Computed values

Ga$_{6}$In$_{9}$TlK$_{2}$O$_{24}$ (No. 12) was studied in r²SCAN, where its computed band gap equals 1.86 eV.

Within r²SCAN, the (11$\bar{2}$) surface plane of RhCo$_{2}$ (No. 12) is found to have an E$_{surf}$ of 2.33 J/m^2.

Be4MoN4 (P63mc) was studied in the study of doping limits (r²SCAN, against HSE06's band edges), where its p-type dopability limit above the valence band edge equals 0.06 eV and its n-type doping limit below the conduction band minimum equals 0.52 eV.

Within HSE06, half-Heusler IrTiAs is found to have a magnetic moment of 0.00 μB/atom.